{"formula": "clean TiN(100) versus amorphous HfO2 with a surface OH density of 6.7 per nm²", "case": "initial uptake of tetrakis(tert-butoxo)hafnium with no inhibitor, at 10 Pa precursor", "xc": "transition-state theory on rev-vdW-DF2//r²SCAN+rVV10 (no better than guessing on published processes)", "remark": "this method missed its lab check on sticking probabilities; first steps on ideal surfaces, not a film's selectivity; one patch of a glass that a learned potential made; the limits are for a further step that takes 1 s or no time; this approach missed its lab check on selectivity; uptake on TiN(100) may be too high", "lower limit of log10 of the uptake rate on TiN(100) over that on HfO2 (350 °C)": -7.0, "upper limit of log10 of the uptake rate on TiN(100) over that on HfO2 (350 °C)": 0.3}